LAK + defect scattering theory run on Al3 Ni5 (Cmmm, no. 65), Al_Ni, 2a Wyckoff site of Ni, a shorter than b (remark: not checked against measurements) finished: orientationally averaged specific residual resistivity (dilute limit) = 22.7 μΩ cm per at.%
ωB97M(2)//PBE0-D3(BJ) run on gas-phase reaction [InMe2(OAc)]2 → 2 InMe2(OAc) (remark: not checked against measurements) finished: heat of dissociation at 298 K = 86.8 kJ mol⁻¹
r2SCAN+rVV10 run on Sr-doped monoclinic ZrO₂ (P21/c) with Sr on 6.25% of cation sites and charge-compensating vacancies on 3.12% of O sites, fully relaxed Zr₃₀Sr₂O₆₂ supercell, one special quasi-random structure finished: mean net Bader charge of Sr = 1.59 e, mean net Bader charge of Zr = 2.67 e, mean net Bader charge of O = -1.35 e
r2SCAN+rVV10 run on free-standing Hf₀.₅Zr₀.₅O₂ slab (parent phase: monoclinic P21/c, orientation: (010), cation layers: 6), ordering: alternating Hf/Zr planes, cell: 1×2, adsorbates: none (remark: this method missed its lab check) finished: (d_1,2 − d_bulk)/d_bulk for cation planes numbered from the surface (mean over both sides of the slab) = -8.0 %, (d_2,3 − d_bulk)/d_bulk for cation planes numbered from the surface (mean over both sides of the slab) = 1.9 %, (d_3,4 − d_bulk)/d_bulk for cation planes numbered from the surface (mean over both sides of the slab) = -0.7 %
HSE06 hybrid DFT run on Ga1 Sb1, Ti_Ga (remark: an unsure finite-size correction; unreliable, as a larger cell changes the relaxation energy greatly; this method missed its lab check on levels) finished: reorganisation energy λ for hole capture by a centre of charge -1 = 0.07 eV
ωB97M-V/C-PCM//B3LYP-D4 run on the aqueous cleavage of the Zr-O bond of Zr(OH)3-OZr(OH)3 (a cluster model of ZrO2) by HF2⁻ with NH4⁺, 3 further explicit waters, etchant at 1 mol/L, its parts already together, a path on which the metal first binds the new group (remark: this method missed its lab check; rough, as its top isn't a saddle; the metal has fewer neighbors than in many solids, so may react far more easily than its film; the metal may hold too few waters; ωB97M-V's barriers on metals are below measured ones; forms with a further bridge, which can be much lower, were left out) finished: Gibbs free energy barrier at 25 °C (largest rise from the reactants or any preceding minimum) = 71.1 kJ mol⁻¹, log10 of the per-bond transition state theory rate in s⁻¹ at 25 °C with 1 M preformed etchant complex = 0.3
HSE06 on r2SCAN geometries run on amorphous InGaZnO4 of low density (4.75 g/cm³), O atom (bonded to 1 In, 1 Ga and 1 Zn; 3.48 Å from the defect) at interstitial H (charge -1; as a hydroxyl; nearest metals Zn at 2.4 Å, In at 2.6 Å, In at 2.6 Å, In at 2.9 Å and Zn at 3.2 Å) (remark: such values missed their lab check; a learned potential made the glass; it may ionize in a larger cell; metals trap two of the electrons, and in HSE06 such forms are almost never as stable as charge +1) finished: C_Q(¹⁷O) = 6.26 MHz
PBEsol on rescaled r2SCAN geometries run on Ru1 Si1 (Pm3̄m, no. 221), freestanding NW (wire axis ∥ [110], D = 0.48 nm), 6 atoms/cell, cell formula Ru₃Si₃ finished: smearing-broadened DOS(E_F) for an in-gap Fermi level = 0.245 states/(eV atom)